Q: What does HSE06 on r2SCAN geometries give for an In atom (neighbours O at 2.07, 2.08, 2.11, 2.12 and 2.22 Å; nearest metal Zn at 3.12 Å; 2.6 Å from the defect) at interstitial H (charge 0; as H on metal; nearest metals In at 2.3 Å, In at 2.5 Å, In at 2.6 Å, Ga at 2.7 Å and In at 2.8 Å) in amorphous InGaZnO4 with a low mass density of 4.75 g cm⁻³ (remark: a learned potential made the glass; the structure isn't a minimum in HSE06; this form is never the stable one in HSE06)?
A: The integrated s spin density within the atom's PAW sphere is -0.004 electrons, the p-orbital spin population in the atom's PAW sphere is -0.004 electrons and the d component of the site-projected spin magnetisation (PAW sphere) is 0.000 electrons.

Q: What does LAK on r2SCAN geometries give for a Ga atom (neighbours O at 1.83, 1.84, 1.85 and 1.87 Å; nearest metal Ga at 3.06 Å; 4.98 Å from the defect) at an O vacancy holding one H (charge 0; as H on metal; the missing O was bonded to 2 Ga and 1 Zn; nearest metals Zn at 1.8 Å, Ga at 1.9 Å, Ga at 2.1 Å, Zn at 3.4 Å and Ga at 3.5 Å) in amorphous gallium-zinc oxide (1:1 Ga:Zn) (remark: a learned potential made the glass; this form is never the stable one in HSE06)?
A: The integrated s spin density within the atom's PAW sphere is 0.003 electrons, the p-orbital spin population in the atom's PAW sphere is 0.003 electrons and the d component of the site-projected spin magnetisation (PAW sphere) is 0.001 electrons.

Task: estimate the HSE06 on r2SCAN geometries result for a Ga atom (neighbours O at 1.80, 1.82, 1.85 and 1.92 Å; nearest metal Ga at 2.93 Å; 2.25 Å from the defect) at an O vacancy holding one H (charge 0; as H on metal; the missing O was bonded to 3 Ga; nearest metals Ga at 1.1 Å, Ga at 1.8 Å, Ga at 3.0 Å, Ga at 3.5 Å and Ga at 3.7 Å) in Ga2O3 in the amorphous phase (remark: a learned potential made the glass; this form is never the stable one in HSE06).
Answer: integrated s spin density within the atom's PAW sphere -0.001 electrons, p-orbital spin population in the atom's PAW sphere -0.001 electrons and d component of the site-projected spin magnetisation (PAW sphere) 0.003 electrons

Q: What does DFT (r2SCAN) give for an O atom (neighbours Ga at 1.86 Å (which has 3 O), Ga at 1.90 Å (4 O), Ga at 1.92 Å (4 O); 2.14 Å from the defect) at an O vacancy (charge +1; the missing O was bonded to 1 In and 2 Ga; nearest metals Ga at 1.7 Å, In at 1.9 Å, Ga at 2.3 Å, Ga at 3.2 Å and Ga at 3.4 Å) in amorphous indium-gallium oxide (1:5 In:Ga) (remark: a learned potential made the glass; this form is never the stable one in HSE06)?
A: The integrated s spin density within the atom's PAW sphere is 0.008 electrons and the p-orbital spin population in the atom's PAW sphere is 0.058 electrons.

Task: estimate the HSE06 on r2SCAN geometries result for a Zn atom (neighbours O at 1.94, 1.97, 1.97 and 2.15 Å; nearest metal Ga at 2.73 Å; 2.83 Å from the defect) at an O vacancy (charge +1; the missing O was bonded to 1 In, 1 Ga and 2 Zn; nearest metals Zn at 1.8 Å, Zn at 1.9 Å, Ga at 2.3 Å, In at 2.5 Å and Zn at 2.8 Å) in amorphous multicomponent oxide with In, Ga and Zn cations in a mole ratio of 1:3:6 (remark: a learned potential made the glass; this form is never the stable one in HSE06).
Answer: integrated s spin density within the atom's PAW sphere 0.000 electrons, p-orbital spin population in the atom's PAW sphere 0.002 electrons and d component of the site-projected spin magnetisation (PAW sphere) 0.005 electrons

Task: estimate the LAK on r2SCAN geometries result for a Zn atom (neighbours O at 1.90, 1.91, 2.05 and 2.11 Å; nearest metal Ga at 2.69 Å; 1.44 Å from the defect) at an O vacancy (charge +1; the missing O was bonded to 2 Ga and 2 Zn; nearest metals Zn at 1.4 Å, Ga at 1.8 Å, Zn at 2.3 Å, Ga at 2.3 Å and Ga at 3.4 Å) in amorphous multicomponent oxide with In, Ga and Zn cations in a mole ratio of 1:3:2 (remark: a learned potential made the glass; this form is never the stable one in HSE06).
Answer: integrated s spin density within the atom's PAW sphere 0.012 electrons, p-orbital spin population in the atom's PAW sphere 0.024 electrons and d component of the site-projected spin magnetisation (PAW sphere) 0.028 electrons

Q: What does DFT (r2SCAN) give for an H atom (neighbours Ga at 1.71 Å (which has 3 O), Ga at 1.78 Å (4 O); nearest O at 2.44 and 2.48 Å) at an O vacancy holding one H (charge 0; as H on metal; the missing O was bonded to 3 Ga; nearest metals Ga at 1.6 Å, Ga at 1.8 Å, Ga at 2.0 Å, Ga at 3.5 Å and Ga at 3.5 Å) in amorphous gallium-zinc oxide (5:1 Ga:Zn) (remark: a learned potential made the glass; the structure isn't a minimum in HSE06; this form is never the stable one in HSE06)?
A: The integrated s spin density within the atom's PAW sphere is 0.069 electrons.

Task: estimate the LAK on r2SCAN geometries result for an O atom (neighbours Ga at 1.95 Å (which has 5 O), Ga at 1.96 Å (5 O), In at 2.11 Å (5 O); H at 2.26 Å; 2.26 Å from the defect) at interstitial H (charge 0; as H on metal; nearest metals In at 1.9 Å, Ga at 2.3 Å, In at 2.5 Å, Ga at 2.9 Å and In at 3.1 Å) in amorphous In-Ga oxide (In:Ga = 1:1) (remark: a learned potential made the glass; the structure isn't a minimum in HSE06; this form is never the stable one in HSE06).
Answer: integrated s spin density within the atom's PAW sphere 0.007 electrons and p-orbital spin population in the atom's PAW sphere 0.188 electrons

Task: estimate the DFT (r2SCAN) result for an O atom (neighbours Ga at 1.84 Å (which has 4 O), Zn at 1.99 Å (5 O), In at 2.11 Å (5 O); 2.63 Å from the defect) at interstitial H (charge 0; as H on metal; nearest metals Zn at 1.9 Å, Zn at 1.9 Å, In at 2.8 Å, In at 3.0 Å and Ga at 3.2 Å) in amorphous In-Ga-Zn oxide (In:Ga:Zn = 2:3:1) (remark: a learned potential made the glass; this form is never the stable one in HSE06).
Answer: integrated s spin density within the atom's PAW sphere 0.002 electrons and p-orbital spin population in the atom's PAW sphere 0.063 electrons

Task: estimate the LAK on r2SCAN geometries result for a Ga atom (neighbours O at 1.81, 1.85 and 1.85 Å; nearest metal Ga at 3.06 Å; 1.88 Å from the defect) with the most spin in its sphere at an O vacancy (charge +1; the missing O was bonded to 2 Ga and 1 Zn; nearest metals Ga at 1.9 Å, Zn at 2.6 Å, Ga at 2.9 Å, Zn at 3.1 Å and Zn at 3.2 Å) in amorphous In-Ga-Zn oxide (In:Ga:Zn = 1:1:2) (remark: a learned potential made the glass; this form is never the stable one in HSE06).
Answer: integrated s spin density within the atom's PAW sphere 0.106 electrons, p-orbital spin population in the atom's PAW sphere 0.107 electrons and d component of the site-projected spin magnetisation (PAW sphere) 0.003 electrons

Q: What does DFT (r2SCAN) give for an In atom (neighbours O at 2.09, 2.16, 2.17 and 2.17 Å; nearest metal Zn at 2.99 Å; 1.67 Å from the defect) with the most spin in its sphere at an O vacancy (charge +1; the missing O was bonded to 2 In and 2 Zn; nearest metals In at 1.7 Å, Zn at 2.2 Å, Zn at 2.5 Å, In at 2.6 Å and Zn at 2.9 Å) in amorphous indium-zinc oxide (1:2 In:Zn) (remark: a learned potential made the glass; it may ionize in a larger cell; this form is never the stable one in HSE06)?
A: The integrated s spin density within the atom's PAW sphere is 0.086 electrons, the p-orbital spin population in the atom's PAW sphere is 0.080 electrons and the d component of the site-projected spin magnetisation (PAW sphere) is 0.009 electrons.

Q: What does LAK on r2SCAN geometries give for a Ga atom (neighbours O at 1.81, 1.82 and 1.84 Å; nearest metal Ga at 2.75 Å; 2.63 Å from the defect) at an O vacancy (charge +1; the missing O was bonded to 3 Ga; nearest metals Ga at 1.5 Å, Ga at 2.2 Å, Ga at 2.6 Å, Zn at 3.3 Å and Ga at 3.3 Å) in amorphous gallium-zinc oxide (2:1 Ga:Zn) (remark: a learned potential made the glass; this form is never the stable one in HSE06)?
A: The integrated s spin density within the atom's PAW sphere is 0.044 electrons, the p-orbital spin population in the atom's PAW sphere is 0.081 electrons and the d component of the site-projected spin magnetisation (PAW sphere) is 0.017 electrons.